Computed values

pristine anatase TiO₂(101), reaction Ti(CF3COO)* + CF3COOH(g) → Ti(CF3COO)2* + H* (on O) at a top Ti atom (originally bonded to 5 O), 1.55 nm² surface cell by RPBE//r2SCAN+rVV10 (remark: not checked against measurements; a state may be metastable) → reaction energy ΔE for taking up the ligand 0.31 eV
fluorinated (-111) surface of monoclinic HfO₂ with 18.3 F atoms per nm², reaction Hf* + F* + iPrOH(g) → Hf(OiPr)* + HF(g) at a top Hf atom (originally bonded to 6 F; already out on the surface, 6.3 Å from its lattice site), on a reconstructed surface, cell area 1.31 nm² by r2SCAN+rVV10 (remark: not checked against measurements; a state may be metastable; the surface has many rebuilt forms, and lower ones may exist; the surface is metastable, as it has a lower form) → reaction energy ΔE for taking up the ligand 0.14 eV
ScF₃(100) surface at its five-coordinated site, reaction Sc(C2H5)* + F* + C2H6(g) → Sc(C2H5)2* + HF(g) at a top Sc atom (originally bonded to 5 F), 1.62 nm² surface cell by r2SCAN+rVV10 (remark: not checked against measurements; includes a rearrangement of the surface) → reaction energy ΔE for taking up the ligand 2.40 eV
(001) SnF₄, reaction Sn(OCH3)2* + F* + Si(CH3)3(OCH3)(g) → Sn(OCH3)3* + SiF(CH3)3(g) at a top Sn atom (originally bonded to 6 F), 1.65 nm² surface cell by r2SCAN+rVV10 (remark: not checked against measurements) → reaction energy ΔE for taking up the ligand -0.34 eV
bare hexagonal La2O3(0001), reaction La(acnac)2* + Hacnac(g) → La(acnac)3* + H* (on O) (acnac = 4-iminopent-2-en-2-olate) at a top La atom (originally bonded to 6 O), 1.20 nm² cell by rev-vdW-DF2//r2SCAN+rVV10 (remark: not checked against measurements; a state may be metastable; crowded by its periodic images) → reaction energy ΔE for taking up the ligand -1.10 eV
(10-10) LaCl₃, reaction La(tfac)* + Cl* + Htfac(g) → La(tfac)2* + HCl(g) (tfac = trifluoroacetylacetonate) at a top La atom (originally bonded to 8 Cl), 1.96 nm² surface cell by r2SCAN+rVV10 (remark: not checked against measurements) → reaction energy ΔE for taking up the ligand -0.26 eV
fluorinated alpha-Al₂O₃(0001), 10.2 F/nm², reaction Al(CH3COO)2* + F* + CH3COOH(g) → Al(CH3COO)3* + HF(g) at a top Al atom (originally bonded to 3 F and 3 O), on a reconstructed surface, cell area 1.37 nm² by r2SCAN+rVV10 (remark: not checked against measurements; the surface has many rebuilt forms, and lower ones may exist) → reaction energy ΔE for taking up the ligand 0.13 eV
amorphous SiO2 with 1.4 free OH per nm², reaction Si(CF3COO)2* + CF3COOH(g) → Si(CF3COO)3* + H* (on O) at a top Si atom (originally bonded to 4 O), 1.45 nm² cell by r2SCAN+rVV10 (remark: not checked against measurements; a state may be metastable; another Si also takes a fifth neighbour, which the equation doesn't show; one patch of a glass that a learned potential made; the site is in a strained three-membered ring; the surface is metastable, as it has a lower form) → reaction energy ΔE for taking up the ligand -0.51 eV
bare (100) facet of NiO, reaction NiCl2* + TMEDA(g) → NiCl2(TMEDA)* (TMEDA = tetramethylethylenediamine) at a top Ni atom (originally bonded to 5 O), 1.38 nm² surface cell by RPBE//r2SCAN+rVV10 (remark: not checked against measurements; its electronic state is in doubt) → reaction energy ΔE for taking up the ligand 0.31 eV
Cl-terminated (-111) surface of monoclinic HfO₂ with 9.2 Cl atoms per nm², reaction Hf(OH)* + Cl* + H2O(g) → Hf(OH)2* + HCl(g) at a top Hf atom (originally bonded to 4 O and 3 Cl), 1.31 nm² surface cell by HSE06-D3(BJ)//r2SCAN+rVV10 (remark: not checked against measurements; a state may be metastable; includes the strain of a crowded layer; may include a rearrangement of the surface) → reaction energy ΔE for taking up the ligand -0.06 eV
surface-fluorinated rutile-type SnO₂(110) with an areal F density of 9.3 nm⁻², reaction Sn(tfac)2* + F* + Htfac(g) → Sn(tfac)3* + HF(g) (tfac = trifluoroacetylacetonate) at a top Sn atom (originally bonded to 5 O and 1 F), 1.29 nm² surface cell by HSE06-D3(BJ)//r2SCAN+rVV10 (remark: not checked against measurements; a state may be metastable; crowded by its periodic images; sensitive to the slab's thickness) → reaction energy ΔE for taking up the ligand -0.09 eV
CuCl(110), reaction Cu* + Cl* + HNMe2(g) → Cu(NMe2)* + HCl(g) at a top Cu atom (originally bonded to 3 Cl), 1.60 nm² cell by ωB97M-V//r2SCAN+rVV10 (remark: not checked against measurements; the whole slab distorted, so it may not be the real surface) → reaction energy ΔE for taking up the ligand 1.10 eV
(101) ZnF₂, reaction Zn* + F* + Hacac(g) → Zn(acac)* + HF(g) at a top Zn atom (originally bonded to 5 F), 1.32 nm² surface cell by RPBE//r2SCAN+rVV10 (remark: not checked against measurements) → reaction energy ΔE for taking up the ligand 0.29 eV
(01-12) InF₃, reaction In* + CH3CN(g) → In(CH3CN)* at a top In atom (originally bonded to 6 F), 1.17 nm² surface cell by RPBE//r2SCAN+rVV10 (remark: not checked against measurements) → reaction energy ΔE for taking up the ligand -0.31 eV
bare (010) surface of β-Ga₂O₃, reaction GaCl3* + THF(g) → GaCl3(THF)* at a top Ga atom (originally bonded to 3 O), 1.37 nm² surface cell by ωB97M-V//r2SCAN+rVV10 (remark: not checked against measurements; a state may be metastable; the surface is metastable, as it has a lower form) → reaction energy ΔE for taking up the ligand -0.64 eV
β-ZrF4(-111), reaction ZrBr3* + F* + HBr(g) → ZrBr4* + HF(g) at a top Zr atom (originally bonded to 6 F), 1.80 nm² cell by rev-vdW-DF2//r2SCAN+rVV10 (remark: not checked against measurements; a state may be metastable) → reaction energy ΔE for taking up the ligand 0.94 eV
(110) CuBr, reaction Cu* + TMEDA(g) → Cu(TMEDA)* (TMEDA = tetramethylethylenediamine) at a top Cu atom (originally bonded to 3 Br), 1.78 nm² surface cell by RPBE//r2SCAN+rVV10 (remark: not checked against measurements; the whole slab distorted, so it may not be the real surface) → reaction energy ΔE for taking up the ligand 0.06 eV
YF₃(010) with one added YF₃ unit, reaction YCl2* + F* + SiCl4(g) → YCl3* + SiFCl3(g) at the added Y atom (originally bonded to 6 F), 1.66 nm² surface cell by RPBE//r2SCAN+rVV10 (remark: not checked against measurements; a state may be metastable) → reaction energy ΔE for taking up the ligand 0.04 eV
(110) CoF₂, reaction Co* + F* + HCl(g) → CoCl* + HF(g) at a top Co atom (originally bonded to 5 F), 1.25 nm² surface cell by RPBE//r2SCAN+rVV10 (remark: not checked against measurements; its electronic state is in doubt) → reaction energy ΔE for taking up the ligand -0.27 eV
(100) HfF₄, reaction Hf(dmae)* + F* + Hdmae(g) → Hf(dmae)2* + HF(g) (dmae = 2-dimethylaminoethoxide) at a top Hf atom (originally bonded to 6 F), 1.52 nm² surface cell by ωB97M-V//r2SCAN+rVV10 (remark: not checked against measurements; a state may be metastable) → reaction energy ΔE for taking up the ligand 0.04 eV
(001) CuCl₂, reaction Cu(PF3)* + PF3(g) → Cu(PF3)2* at a top Cu atom (originally bonded to 4 Cl), 1.67 nm² surface cell by rev-vdW-DF2//r2SCAN+rVV10 (remark: not checked against measurements; a lower magnetic state may exist; a state may be metastable; an electron also moves, which the equation doesn't show; another spin state is close in energy; its electronic state is in doubt) → reaction energy ΔE for taking up the ligand -0.36 eV
α-AlF₃(01-12) at the pentacoordinated surface site, reaction Al(acnac)2* + F* + Hacnac(g) → Al(acnac)3* + HF(g) (acnac = 4-iminopent-2-en-2-olate) at a top Al atom (originally bonded to 5 F), 1.92 nm² surface cell by HSE06-D3(BJ)//r2SCAN+rVV10 (remark: not checked against measurements; a state may be metastable) → reaction energy ΔE for taking up the ligand 1.15 eV
GaF₃(01-12) with one added GaF₃ unit, reaction Ga(HCOO)2* + F* + HCOOH(g) → Ga(HCOO)3* + HF(g) at the added Ga atom (originally bonded to 6 F), 2.01 nm² surface cell by ωB97M-V//r2SCAN+rVV10 (remark: not checked against measurements; a state is an ion pair, not a neutral adsorbed molecule; a state may be metastable) → reaction energy ΔE for taking up the ligand -0.05 eV
(111) BaF₂, reaction Ba(C2H5)* + F* + C2H6(g) → Ba(C2H5)2* + HF(g) at a top Ba atom (originally bonded to 7 F), 1.48 nm² surface cell by RPBE//r2SCAN+rVV10 (remark: not checked against measurements) → reaction energy ΔE for taking up the ligand 3.51 eV
clean Y₂O₃(111), bixbyite (D5_3) structure, reaction Y(dmae)2* + Hdmae(g) → Y(dmae)3* + H* (on O) (dmae = 2-dimethylaminoethoxide) at a top Y atom (originally bonded to 5 O), 1.94 nm² surface cell by RPBE//r2SCAN+rVV10 (remark: not checked against measurements; a state may be metastable) → reaction energy ΔE for taking up the ligand -0.20 eV
glassy HfF₄, reaction Hf(NMe2)2* + F* + HNMe2(g) → Hf(NMe2)3* + HF(g) at a top Hf atom (originally bonded to 6 F), 1.39 nm² surface cell by ωB97M-V//r2SCAN+rVV10 (remark: not checked against measurements; a state may be metastable; one site of one small amorphous model) → reaction energy ΔE for taking up the ligand 1.05 eV
FeF₃(01-12) surface at its five-coordinated site, reaction Fe(CH3)* + F* + CH4(g) → Fe(CH3)2* + HF(g) at a top Fe atom (originally bonded to 5 F), 1.33 nm² surface cell by RPBE//r2SCAN+rVV10 (remark: not checked against measurements; a state may be metastable; its electronic state is in doubt) → reaction energy ΔE for taking up the ligand 2.13 eV
(0001) LaF₃, reaction La(OiPr)2* + F* + iPrOH(g) → La(OiPr)3* + HF(g) at a top La atom (originally bonded to 9 F), 1.33 nm² surface cell by r2SCAN+rVV10 (remark: not checked against measurements) → reaction energy ΔE for taking up the ligand 0.45 eV
Ni(111) with an adatom, reaction NiCl2(N2H4)* + N2H4(g) → NiCl2(N2H4)2* at the added Ni atom (originally bonded to 3 Ni), 1.30 nm² cell by rev-vdW-DF2//r2SCAN+rVV10 (remark: not checked against measurements; a state may be metastable) → reaction energy ΔE for taking up the ligand -1.16 eV
F-covered GaN(0001) having three F atoms for each four uppermost Ga, reaction Ga* + F* + HNMe2(g) → Ga(NMe2)* + HF(g) at a top Ga atom (originally bonded to 3 N and 3 F), 1.40 nm² surface cell by rev-vdW-DF2//r2SCAN+rVV10 (remark: not checked against measurements; the polar slab has an unscreened field) → reaction energy ΔE for taking up the ligand -0.09 eV
(111) CdF₂, reaction CdBr* + F* + HBr(g) → CdBr2* + HF(g) at a top Cd atom (originally bonded to 7 F), 1.50 nm² surface cell by rev-vdW-DF2//r2SCAN+rVV10 (remark: not checked against measurements) → reaction energy ΔE for taking up the ligand -0.91 eV
glassy HfOF₂, reaction Hf(HCOO)2* + F* + HCOOH(g) → Hf(HCOO)3* + HF(g) at a top Hf atom (originally bonded to 6 F), 1.39 nm² surface cell by HSE06-D3(BJ)//r2SCAN+rVV10 (remark: not checked against measurements; a state may be metastable; one site of one small amorphous model) → reaction energy ΔE for taking up the ligand -0.07 eV